Computed values

Crystal, Symmetry, Theory, Computed band-gap energy [eV]
LiCa2SbTe4, I4/mmm, hybrid DFT (HSE06), 0.00